MgSc2F8 (C2/m, no. 12)
functional: r2SCAN
remark: without LO-TO splitting
highest optical phonon frequency at Γ: 606 cm⁻¹